DFT results

[LAK on r2SCAN geometries] amorphous InGaZnO4 of low density (5.24 g/cm³), Zn atom (neighbours O at 1.95, 1.96 and 1.97 Å; nearest metal Zn at 2.79 Å; 2.14 Å from the defect) at an O vacancy holding one H (charge 0; as H on metal; the missing O was bonded to 1 In and 2 Zn; nearest metals Zn at 1.8 Å, In at 1.9 Å, Zn at 2.1 Å, Zn at 2.5 Å and Zn at 3.2 Å) (remark: not checked against measurements; a learned potential made the glass; the isotropic part lacks core polarization; this form is never the stable one in HSE06): isotropic ⁶⁷Zn hyperfine coupling constant = 22.0 MHz, ⁶⁷Zn hyperfine coupling Axx (smallest-magnitude principal value) = 15.9 MHz, principal ⁶⁷Zn HFCC (middle in magnitude) = 18.8 MHz, ⁶⁷Zn hyperfine principal value (largest in magnitude) = 31.4 MHz
[rev-vdW-DF2//r2SCAN+rVV10] amorphous HfO₂ with 6.7 OH/nm², reaction O-[C4H12NSi]* + Hf(OtBu)4 → O-Hf(OtBu)3* + [C4H12NSi]OtBu (Hf(OtBu)4 = tetrakis(tert-butoxo)hafnium) at a full inhibitor layer of bis(dimethylamino)dimethylsilane (bound by SiMe2(NMe2)2 + H* → SiC4H12N* + C2H7N; 1.7 per nm²), less one molecule per cell,, 1.19 nm² cell (remark: not checked against measurements; crowded by its periodic images; from a constrained structure, not a true saddle; one patch of a glass that a learned potential made): activation barrier from the adsorbed state = 1.41 eV
[transition-state theory on HSE06//r2SCAN+rVV10 with r2SCAN+rVV10's prefactor] single Mo adatom on monolayer MoS2 under 1.5% of biaxial tension (remark: the same calculation in r2SCAN+rVV10 missed its lab check on barriers; the adatom is metastable, as it's lower once it enters or rearranges the surface; assumes that the spin changes freely along the path): hopping rate per path in the easiest direction at 25 °C = 4.1e+08 s⁻¹, hopping rate per path in the easiest direction at 100 °C = 3.4e+09 s⁻¹, hopping rate per path in the easiest direction at 250 °C = 3.8e+10 s⁻¹, hopping rate per path in the easiest direction at 400 °C = 1.5e+11 s⁻¹
[r2SCAN-D4//ωB97X-D3(BJ)] gas-phase DI channel e⁻ + VBr₂ → 2e⁻ + VBr⁺ + Br (remark: not checked against measurements; an electronic state is unsure): thermodynamic energy threshold E_thr at 0 K = 11.53 eV
[optB88-vdW//rev-vdW-DF2] elementary step NH₃* → NH₂* + H* on N(CH₃)₂-covered Mo(110) with 2.7 preadsorbed N(CH₃)₂ per nm², 1.12 nm² cell (remark: not checked against measurements): energy of reaction with all species adsorbed separately = -1.08 eV
[r2SCAN+rVV10//rev-vdW-DF2] the reaction CH2CH(O)CHCH* → CH2CH(O)CHC* + H* on Ir(111) (remark: the same calculation in rev-vdW-DF2 missed its lab check): Ea from the adsorbed reactant = 0.11 eV
[HSE06 on r2SCAN geometries] amorphous phase of In-Ga-Zn-O with 3:1:2 cation stoichiometry, In atom (neighbours O at 2.04, 2.08, 2.08 and 2.14 Å; nearest metal In at 3.24 Å; 4.4 Å from the defect) at an O vacancy (charge +1; the missing O was bonded to 1 In, 1 Ga and 2 Zn; nearest metals In at 1.8 Å, Zn at 2.2 Å, Zn at 2.6 Å, Ga at 3.0 Å and Ga at 3.6 Å) (remark: not checked against measurements; a learned potential made the glass; this method's Ga and In couplings were 30 to 70% too small in two measured radicals; the isotropic part lacks core polarization; this form is never the stable one in HSE06): a_iso(¹¹⁵In) = 73.7 MHz, smallest-magnitude eigenvalue of the In-115 hyperfine matrix = 71.7 MHz, ¹¹⁵In hyperfine interaction along the principal axis of second-strongest coupling = 72.2 MHz, strongest principal hyperfine coupling to the indium-115 nucleus = 77.4 MHz
[HISS] single N-for-O substitution in an amorphous oxide with cation composition In:Ga:Zn = 2:1:2, at an O site originally bonded to Ga at 1.90 Å, Zn at 2.05 Å, Zn at 2.05 Å, Zn at 2.05 Å (remark: a learned potential made the glass; not checked against measurements, and a related check on crystals missed; a single hole may be bound too weakly; one site in one model): donor ionization energy (0/+1) = -0.21 eV, E_CBM - E(−1/0) = 0.99 eV, E(0/+1) - E_VBM = 3.38 eV, acceptor ionization energy (−1/0) = 2.18 eV